We ran PBE0 on CdSeO$_{4}$ (F$\bar{4}$3m) (at 1.5 GPa) and found that its calculated minimum vertical band gap is 4.828 eV.